A (001) film of RuFeIr3 (about 10 Å thick (on the ordered crystal's own axes), with Pd for the outermost Ir) was studied in r2SCAN (remark: doubtful), where its density of states within about 0.2 eV of the Fermi level equals 1.074 states/eV per atom, its spin polarisation near the Fermi level equals -5.33 % and its largest spin moment on one atom equals 3.037 μB.
The (100) surface of CaPtPdGa₂ [P4/nmm, No. 129] (6.1 Å film) was studied in HSE06 (remark: doubtful), where its density of states within about 0.2 eV of the Fermi level equals 0.294 states/eV per atom.
A (10-10) film of MgCu₃Zn₂ (about 11 Å thick) was studied in PBEsol, where its density of states within about 0.2 eV of the Fermi level equals 0.368 states/eV per atom.
Within PBEsol, a (0001) film of Ti2VMo2 (about 14 Å thick (on the ordered crystal's own axes), with Hf for the outermost Ti) is found to have a density of states within about 0.2 eV of the Fermi level of 1.147 states/eV per atom.
The (112̄0) surface of Zr₃Ta₂AlC₂ [P3m1, No. 156] (7.9 Å film) was studied in r²SCAN+SOC, where its density of states within about 0.2 eV of the Fermi level equals 0.660 states/eV per atom.
The (001) surface of NbPtAu [Cmcm] (11.6 Å film) was studied in PBEsol, where its density of states within about 0.2 eV of the Fermi level equals 0.875 states/eV per atom.
Within PBEsol, Au₃Ag₂ [I4/mmm, No. 139] (remark: doubtful) is found to have a density of states within about 0.2 eV of the Fermi level of 0.302 states/eV per atom.
Ta₂WB₂ [P4/mbm, No. 127] was studied in HSE06, where its density of states within about 0.2 eV of the Fermi level equals 0.179 states/eV per atom.
The (110) surface of Ta3Ag2 [I4/mmm] (4.7 Å film) was studied in r²SCAN+SOC (remark: doubtful), where its density of states within about 0.2 eV of the Fermi level equals 0.693 states/eV per atom.
The (101) surface of CoSn₄ [P4/nbm, No. 125] (8.3 Å film) was studied in HSE06, where its density of states within about 0.2 eV of the Fermi level equals 0.378 states/eV per atom.
TiNiCu₂ [P4/nmm, No. 129] was studied in LDA, where its density of states within about 0.2 eV of the Fermi level equals 0.517 states/eV per atom.
ScAuGa [P6₃/mmc, No. 194] was studied in PBEsol, where its density of states within about 0.2 eV of the Fermi level equals 0.684 states/eV per atom, its shear modulus (Hill average) equals 52.09 GPa, its Young's modulus (Hill average) equals 135.1 GPa, its elastic constant C11 equals 231.0 GPa, its elastic constant C12 equals 99.92 GPa and its elastic constant C13 equals 75.43 GPa.
Within r2SCAN, the (010) surface of Ca₃Al₂Si₂ [Immm, No. 71] (6.7 Å film) is found to have a density of states within about 0.2 eV of the Fermi level of 0.520 states/eV per atom.
The (101̄1) surface of Ca₄Ag₂Ga [R3̄m, No. 166] (8.8 Å film) was studied in r²SCAN+rVV10, where its density of states within about 0.2 eV of the Fermi level equals 0.499 states/eV per atom.
Within MS0, a (001) film of Y2NiSi2 (about 9 Å thick (on the ordered crystal's own axes), with Lu for the outermost Y) is found to have a density of states within about 0.2 eV of the Fermi level of 0.377 states/eV per atom.
Within PBEsol, the (110) surface of MgZr₃Ti₂ [P4/mmm, No. 123] (6.4 Å film) is found to have a density of states within about 0.2 eV of the Fermi level of 1.575 states/eV per atom.
Within r2SCAN, the (10-11) surface of V7Co6 [R-3m] (8.0 Å film) is found to have a density of states within about 0.2 eV of the Fermi level of 1.369 states/eV per atom.
HfTaGe [I4/mmm, No. 139] was studied in WC, where its density of states within about 0.2 eV of the Fermi level equals 0.432 states/eV per atom.
Within HSE03, the (010) surface of Hf₂S₃ [C2/m, No. 12] (5.3 Å film) is found to have a density of states within about 0.2 eV of the Fermi level of 0.298 states/eV per atom.
Within HSE12s, the (112̄0) surface of MgLaNi₂Ga₂ [P3̄m1, No. 164] (6.3 Å film) is found to have a density of states within about 0.2 eV of the Fermi level of 0.703 states/eV per atom.
The (112̄0) surface of Sr₂PdCuAs₂ [P6̄m2, No. 187] (8.4 Å film) was studied in r2SCAN, where its density of states within about 0.2 eV of the Fermi level equals 0.489 states/eV per atom.
The (100) surface of WRhPt [I4mm] (4.1 Å film) was studied in PBEsol, where its density of states within about 0.2 eV of the Fermi level equals 1.053 states/eV per atom.
The (001) surface of ScIrGa [Pnma] (15.0 Å film) was studied in HSE06, where its density of states within about 0.2 eV of the Fermi level equals 0.415 states/eV per atom.
YScMn₂CSi₂ [Cm, No. 8] was studied in HSE06, where its density of states within about 0.2 eV of the Fermi level equals 0.447 states/eV per atom, its spin polarisation near the Fermi level equals 17.48 % and its largest spin moment on one atom equals 2.682 μB.